Calculated properties

r2SCAN+rVV10 gives KInTe2(100) on hexagonal CdS(0001)A a work of separation of 0.540 J/m², a shortest distance across of 2.90 Å and an interface dipole of -0.427 eV.
r2SCAN+rVV10 predicts that Y4C5(100) on MoSi2(101), lattice match 3 has a work of separation of 2.12 J/m², a shortest distance across of 1.97 Å and a contact potential of -1.63 eV.